Calculated properties

According to r2SCAN meta-GGA, Y<sub>3</sub>Pt<sub>4</sub>Ga<sub>2</sub> (C2/m) has a unscreened plasma energy of free electrons of 3.92 eV, a least unscreened plasma energy over polarisations of 2.90 eV, a lowest plasmon of 13.34 eV, a plasmonic quality −ε1/ε2 at 633 nm of 0.33, a sunlight absorbed by an opaque piece of 40 % and a daylight through a 10 nm film of 35 %. According to r2SCAN meta-GGA, Ti<sub>4</sub>GeC<sub>2</sub>Sb (P-6m2) has a colour CIELAB (L*) of 75, a colour CIELAB (a*) of -4, a colour CIELAB (b*) of 7 and a colour CIELAB (C*) of 8. At the r2SCAN meta-GGA level, Ti<sub>3</sub>FeRu<sub>4</sub> (P4/mmm) shows a resistivity times mean free path along worst axis of 17.9 ×10⁻¹⁶ Ω m² and a spin polarisation of current of 5 %. According to r2SCAN meta-GGA, Rh<sub>3</sub>PtGe<sub>4</sub> (Pm) has a mean Bader charge (Rh) of -0.41 e, a mean Bader charge (Pt) of -0.70 e and a mean Bader charge (Ge) of 0.48 e.